HSE06 (relaxed in HSE06) gives amorphous InGaZnO4 (quenching rate = 270 K/ps) with one O atom replaced by F (at an O site with original Zn–O bonds of 1.87 and 1.98 Å and In–O bonds of 2.08 and 2.22 Å, EF at the CBM, referenced to ½F2 and ½O2) (remark: a learned potential made the glass; not checked against measurements; one site in one model) a formation energy (charge +1) of -0.47 eV. r2SCAN+rVV10//rev-vdW-DF2 predicts that SiBr2CH3 adsorbed on the Mo(110) surface (remark: the same calculation in rev-vdW-DF2 missed its lab check; some starts fell apart, so it may be short-lived) has a formation energy (against CH4(g), SiH4(g), HBr(g) and H2(g)) of -2.30 eV.